Computed values

At the PBEsol ΔSCF on r2SCAN+rVV10 geometries level, an F atom (in F5W; bonded to W; 2.8 Å above the adsorbate-free surface's top heavy atom) of the adsorbed product of the step WF6 → WF5* + F* on bare monoclinic HfO2(-111) (coverage 0.76 per nm²) (remark: its lab check passed, but had no case like this; the product may have lower forms) shows a core-level F 1s binding energy (from the vacuum level of the adsorbate-free surface, calibrated to one measured line) of 690.09 eV.